DFT results

orthorhombic MnInZrSe₃ (Cmcm) | r²SCAN | net spin moment 0.00 μB/atom
tetragonal BaLaCuO₂(BO₃) (P4bm) | r²SCAN | net spin moment 0.00 μB/atom